- tricarbonyl(2,3-dimethylbutadiene)ruthenium adsorbed on α-cristobalite SiO2(101) with 2.4 OSiMe3 and 2.4 OH per nm², 0.61 intact molecules per nm²: HSE06-D3//r²SCAN+rVV10 (remark: not checked against measurements; distant slab atoms move, so it may depend on the cell's size; one of several forms of this termination) adsorption energy (negative if bound) -0.66 eV
- MeCN adsorbed on hydroxylated α-Al2O3(0001), with 15.3 bridging OH per nm², 0.73 intact molecules per nm²: ωB97M-V//r²SCAN+rVV10 (remark: not checked against measurements) adsorption energy (negative if bound) -0.52 eV
- SiHCl3 on the 2×1 reconstructed Si(100) surface terminated by one Cl per dimer atom, 0.85 intact molecules per nm²: r²SCAN+rVV10 (remark: not checked against measurements) adsorption energy (negative if bound) -0.27 eV
- CO on aminated m-HfO2(001) with 3.8 nm⁻² of bridging NH2 and 3.8 nm⁻² of bridging OH, 0.95 intact molecules per nm²: r²SCAN+rVV10 (remark: not checked against measurements; the surface is metastable, as it has a lower form) adsorption energy (negative if bound) -0.46 eV